* W$_{2}$MoSiC$_{4}$ [P3m1], under biaxial strain of -1% in the (0001) plane: PBEsol density of states within about 0.4 eV of the Fermi energy 0.494 states/eV per atom, strain energy 2.693 meV/atom, mean biaxial stress (tension positive) -3.724 GPa
* In$_{2}$PAs [P-3m1], P-3m1 atomic arrangement with 12% mixed pairs: r²SCAN density of states within about 0.4 eV of the Fermi energy 0.330 states/eV per atom